When Mn2Si4O11 [P-1] is calculated with r2SCAN+U+rVV10, the density is 2.86 g/cm³ and the energy above the lowest-energy combination of other phases is 123 meV atom⁻¹.

We ran r²SCAN on VCr3Ni3 [Pm] (no spin) and found that its density is 8.17 g/cm³, its E_coh is 4.09 eV/atom and its density of states at the Fermi energy is 0.853 per eV per atom.

When AlB3C3 [C2/m] is calculated with r²SCAN, the volume is 9 Å³ per atom.

When Ti3BO [Cmcm] is calculated with r²SCAN, the bulk modulus is 184 GPa.

When Bi2SnO4 [P-1] is calculated with r2SCAN+rVV10, the volume is 17 Å³ per atom.

We ran r2SCAN+U on Ti3SiO6 [Pca21] and found that its density is 4.19 g/cm³.

We ran AFQMC on cohesion (with the RPA's size correction) on tetragonal strontium molybdate and found that its AFQMC cohesive energy is 5.87 eV/atom and its fraction of the cohesive energy due to electron correlation is 49 %.

In the lab, P2O5 (amorphous) shows an optical gap of 8.6 eV (UV absorption edge). We ran r²SCAN on phosphorus pentoxide [I-4] and found that its calculated energy gap is 6.1 eV.

When WRe3C2 [P-3m1] is calculated with r²SCAN, the bulk modulus is 407 GPa.

We ran r²SCAN on Ti5Si(21-31) surface [R32] and found that its surface energy per unit area is 2.2 J m-2.

We ran r²SCAN on Fe6InSn(0001) surface [P-6m2] and found that its surface energy per unit area is 1.6 J m-2.

When TiW3Si2 [P1] is calculated with r²SCAN, the E_form is -0.3 eV/atom.

We ran r²SCAN on Lu2MgSe4 [Fd-3m] and found that its density is 6.10 g/cm³, its energy above the lowest-energy combination of other phases is -9 meV atom⁻¹ and its E_coh is 4.85 eV/atom.

We ran r2SCAN+rVV10 on ZnMnSe2 [Pmn2_1] and found that its shear modulus of elasticity is 20 GPa and its Young's modulus is 55 GPa.

We ran HSEsol on BaMg2Sb2 [P-3m1] and found that its calculated energy gap is 1.3 eV.

When BaAl2O3(TeO3) [Pmn21] is calculated with r²SCAN, the net spin moment is 0.0 μB/atom.

We ran r2SCAN+rVV10 on Nb2SiO7 [P4/mbm] and found that its density is 4.43 g/cm³, its energy above the lowest-energy combination of other phases is 254 meV atom⁻¹ and its E_coh is 6.55 eV/atom.

We ran r²SCAN on V2GaSn [P4/nmm] and found that its E_form is -0.1 eV/atom.

When ZrRu2O5 [Pmn2_1] is calculated with r²SCAN, the volume is 12 Å³ per atom.

We ran r²SCAN on Ru3O4 [C2/m] and found that its density is 7.26 g/cm³ and its E_coh is 5.07 eV/atom.

We ran r²SCAN on Ti2FeN [R-3m] and found that its net spin moment is 0.0 μB/atom.

We ran GGA-PBEsol on Ti4MnAl3 [P4/mmm] and found that its density is 4.53 g/cm³, its energy above the lowest-energy combination of other phases is 80 meV atom⁻¹ and its density of states at the Fermi energy is 1.19 per eV per atom.

When Na2Ti2NbTe5 [Pmm2] is calculated with r²SCAN, the E_form is -0.8 eV/atom.

We ran HSE on Ba4As2Te [Pnma] and found that its calculated energy gap is 1.7 eV.

We ran r²SCAN on ScRhB [P2/m] and found that its volume is 13 Å³ per atom.

When ordered Zr0.25Ti0.75Mn2(0001) surface [P3m1] (no spin) is calculated with GGA-PBEsol, the surface energy per unit area is 3.0 J m-2.

When NbGa3C6 [Pm-3m] is calculated with r²SCAN, the net spin moment is 0.0 μB/atom.

When AlSiNSeF2 [Cc] is calculated with r2SCAN+rVV10, the net spin moment is 0.0 μB/atom.

When Zn3O2S [Pmc2_1] is calculated with r2SCAN+rVV10, the density is 5.20 g/cm³, the energy above the lowest-energy combination of other phases is 63 meV atom⁻¹ and the E_coh is 3.68 eV/atom.

We ran GGA-PBEsol on Mo3Os2SiC [Fd-3m] and found that its density is 12.90 g/cm³, its energy above the lowest-energy combination of other phases is 91 meV atom⁻¹ and its density of states at the Fermi energy is 0.64 per eV per atom.

When TbFeC [P4_2/mmc] is calculated with r²SCAN (remark: 4f moments left out), the net spin moment is 0.0 μB/atom.

We ran r²SCAN on the (011) surface of NaLiLu2(NO3)8 [P1] (remark: perhaps lowered by a distortion) and found that its surface energy per unit area is 0.2 J m-2.